{"formula": "tetragonal YLa₄Se₅", "sg": "I4/m", "case": "(001)-oriented surface, 11.9 Å film", "xc": "r2SCAN+SOC", "remark": "doubtful: it includes the strain energy of another functional's geometry", "γ_surf [J m-2]": 0.5}
{"formula": "monoclinic GaZn₈Ag₂", "sg": "C2/m", "case": "(100)-oriented surface, 20.1 Å film", "xc": "HSE12", "remark": "doubtful: it includes the strain energy of another functional's geometry", "γ_surf [J m-2]": 1.0}